Ba3FeS5 in Pnma | r²SCAN+rVV10 | electric field gradient V_zz at Fe 3.59 ×10²¹ V/m² | η_Q(Fe) 0.25
TiZnInGa in Pmmm | DFT (r2SCAN) | electric field gradient V_zz at Ti 0.40 ×10²¹ V/m² | η_Q(Ti) 0.24 | modulus of the titanium nuclear quadrupole coupling e²Qq/h 2.37 MHz | highest nuclear quadrupole resonance frequency of titanium 0.504 MHz | electric field gradient V_zz at Zn 4.26 ×10²¹ V/m² | η_Q(Zn) 0.24
orthorhombic ZrTiN in Pmmn | DFT (r2SCAN) | electric field gradient V_zz at Zr 6.53 ×10²¹ V/m² | η_Q(Zr) 0.34 | modulus of the zirconium nuclear quadrupole coupling e²Qq/h 27.8 MHz | highest nuclear quadrupole resonance frequency of zirconium 8.15 MHz | electric field gradient V_zz at Ti -4.73 ×10²¹ V/m² | η_Q(Ti) 0.19
orthorhombic Hf4MnGa3 in Pmm2 | DFT (r2SCAN) | electric field gradient V_zz at Mn -3.16 ×10²¹ V/m² | η_Q(Mn) 0.82 | modulus of the manganese nuclear quadrupole coupling e²Qq/h 25.2 MHz | highest nuclear quadrupole resonance frequency of manganese 6.86 MHz
monoclinic SrCa2LaTe4 in P2/m | r²SCAN+rVV10 | electric field gradient V_zz at Sr -0.35 ×10²¹ V/m² | η_Q(Sr) 0.11 | modulus of the strontium nuclear quadrupole coupling e²Qq/h 2.57 MHz | highest nuclear quadrupole resonance frequency of strontium 0.428 MHz | electric field gradient V_zz at La -0.71 ×10²¹ V/m² | η_Q(La) 0.64
CsInGe in P4/nmm | DFT (r2SCAN) | electric field gradient V_zz at Cs 1.26 ×10²¹ V/m² | η_Q(Cs) 0.00 | modulus of the cesium nuclear quadrupole coupling e²Qq/h 0.105 MHz | highest nuclear quadrupole resonance frequency of cesium 0.022 MHz | electric field gradient V_zz at In -4.48 ×10²¹ V/m² | η_Q(In) 0.00
LiYGe2O6 in C2/c | DFT (r2SCAN) | electric field gradient V_zz at Li -0.24 ×10²¹ V/m² | η_Q(Li) 0.19 | modulus of the lithium nuclear quadrupole coupling e²Qq/h 0.230 MHz | highest nuclear quadrupole resonance frequency of lithium 0.115 MHz | electric field gradient V_zz at Y 6.83 ×10²¹ V/m² | η_Q(Y) 0.80
monoclinic C10H11MnO3 in P21/m | r²SCAN+rVV10 | electric field gradient V_zz at Mn -5.43 ×10²¹ V/m² | η_Q(Mn) 0.81 | modulus of the manganese nuclear quadrupole coupling e²Qq/h 43.3 MHz | highest nuclear quadrupole resonance frequency of manganese 11.8 MHz
orthorhombic ZrCoAl in Pnma | DFT (r2SCAN) | electric field gradient V_zz at Zr 4.99 ×10²¹ V/m² | η_Q(Zr) 0.37 | modulus of the zirconium nuclear quadrupole coupling e²Qq/h 21.2 MHz | highest nuclear quadrupole resonance frequency of zirconium 6.21 MHz | electric field gradient V_zz at Co 5.05 ×10²¹ V/m² | η_Q(Co) 0.97
Ta4Rh5Ga in Pmmm | DFT (r2SCAN) | electric field gradient V_zz at Ga 6.10 ×10²¹ V/m² | η_Q(Ga) 0.50 | modulus of the gallium nuclear quadrupole coupling e²Qq/h 25.2 MHz | highest nuclear quadrupole resonance frequency of gallium 13.1 MHz
rhombohedral Sr6NiAu2 in R-3 | DFT (r2SCAN) | electric field gradient V_zz at Sr -3.50 ×10²¹ V/m² | η_Q(Sr) 0.79 | modulus of the strontium nuclear quadrupole coupling e²Qq/h 25.8 MHz | highest nuclear quadrupole resonance frequency of strontium 4.07 MHz | electric field gradient V_zz at Ni -0.71 ×10²¹ V/m² | η_Q(Ni) 0.00
monoclinic Zr2(PO4)2(SeO4) in Cc | DFT (r2SCAN) | electric field gradient V_zz at Se 2.45 ×10²¹ V/m² | η_Q(Se) 0.86
triclinic C20H16Cl2O4 in P-1 | r²SCAN+rVV10 | electric field gradient V_zz at Cl 34.3 ×10²¹ V/m² | η_Q(Cl) 0.11 | modulus of the chlorine nuclear quadrupole coupling e²Qq/h 67.7 MHz | highest nuclear quadrupole resonance frequency of chlorine 33.9 MHz
NaNiFeF6 in P-31c | r²SCAN+U | electric field gradient V_zz at Na -0.065 ×10²¹ V/m² | η_Q(Na) 0.00 | modulus of the sodium nuclear quadrupole coupling e²Qq/h 0.164 MHz | highest nuclear quadrupole resonance frequency of sodium 0.082 MHz | electric field gradient V_zz at Ni 0.29 ×10²¹ V/m² | η_Q(Ni) 0.00
Th2Mn2Ge2C in C2/m | DFT (r2SCAN) | electric field gradient V_zz at C -1.24 ×10²¹ V/m² | η_Q(C) 0.32
orthorhombic ThRuH3 in Cmcm | DFT (r2SCAN) | electric field gradient V_zz at Th -9.79 ×10²¹ V/m² | η_Q(Th) 0.54 | modulus of the thorium nuclear quadrupole coupling e²Qq/h 736 MHz | highest nuclear quadrupole resonance frequency of thorium 210 MHz | electric field gradient V_zz at Ru 6.00 ×10²¹ V/m² | η_Q(Ru) 0.25
orthorhombic RbZnIF2 in Cmcm | r²SCAN+rVV10 | electric field gradient V_zz at Rb -2.20 ×10²¹ V/m² | η_Q(Rb) 0.11 | modulus of the rubidium nuclear quadrupole coupling e²Qq/h 7.09 MHz | highest nuclear quadrupole resonance frequency of rubidium 3.55 MHz | electric field gradient V_zz at Zn 2.99 ×10²¹ V/m² | η_Q(Zn) 0.64
tetragonal Rb2PbI2F2 in I4/mmm | r²SCAN+rVV10 | electric field gradient V_zz at I 15.7 ×10²¹ V/m² | η_Q(I) 0.00 | modulus of the iodine nuclear quadrupole coupling e²Qq/h 261 MHz | highest nuclear quadrupole resonance frequency of iodine 78.3 MHz | electric field gradient V_zz at F 4.65 ×10²¹ V/m² | η_Q(F) 0.40
orthorhombic CsRb2AlBi2 in Ibam | r²SCAN+rVV10 | electric field gradient V_zz at Cs -14.7 ×10²¹ V/m² | η_Q(Cs) 0.07 | modulus of the cesium nuclear quadrupole coupling e²Qq/h 1.22 MHz | highest nuclear quadrupole resonance frequency of cesium 0.262 MHz | electric field gradient V_zz at Rb -5.37 ×10²¹ V/m² | η_Q(Rb) 0.60
cubic Sc4Co7Ge6 in Im-3m | DFT (r2SCAN) | electric field gradient V_zz at Sc 5.28 ×10²¹ V/m² | η_Q(Sc) 0.06 | modulus of the scandium nuclear quadrupole coupling e²Qq/h 28.1 MHz | highest nuclear quadrupole resonance frequency of scandium 6.01 MHz | electric field gradient V_zz at Ge 3.00 ×10²¹ V/m² | η_Q(Ge) 0.00
PuIn3 in Pm-3m | DFT (r2SCAN) | electric field gradient V_zz at In 12.8 ×10²¹ V/m² | η_Q(In) 0.16 | modulus of the indium nuclear quadrupole coupling e²Qq/h 238 MHz | highest nuclear quadrupole resonance frequency of indium 39.6 MHz
C22H20Br2N4O6S2 in P-1 | r²SCAN+rVV10 | electric field gradient V_zz at S 2.32 ×10²¹ V/m² | η_Q(S) 0.46 | modulus of the sulfur nuclear quadrupole coupling e²Qq/h 3.89 MHz | highest nuclear quadrupole resonance frequency of sulfur 2.01 MHz | electric field gradient V_zz at Br 76.4 ×10²¹ V/m² | η_Q(Br) 0.10
cubic Ba2ScZrSe6 in Fm-3m | r²SCAN+rVV10 | electric field gradient V_zz at Ba 0.00 ×10²¹ V/m² | electric field gradient V_zz at Sc 0.00 ×10²¹ V/m² | electric field gradient V_zz at Zr 0.00 ×10²¹ V/m² | electric field gradient V_zz at Se -6.45 ×10²¹ V/m² | η_Q(Se) 0.00
CsI5 in Cmcm | r²SCAN+rVV10 | electric field gradient V_zz at Cs -0.41 ×10²¹ V/m² | η_Q(Cs) 0.18 | modulus of the cesium nuclear quadrupole coupling e²Qq/h 0.034 MHz | highest nuclear quadrupole resonance frequency of cesium 0.007 MHz